## HfZr3O8 (I-42m), neutral H interstitial, 24-atom cell
DFT-PBEsol results
computed widest gap near the Fermi level: 3.820 eV
computed gap between filled and empty levels: 0.000 eV

## In2CS (P3m1), Sn-for-In substitution (4-fold site), under +1% of biaxial strain in the (0001) plane (on the ordered crystal's own axes), 5.56% Sn
DFT-PBEsol results
remark: doubtful
net spin moment of the cell: 0.334 μB
largest spin moment on one atom: 0.058 μB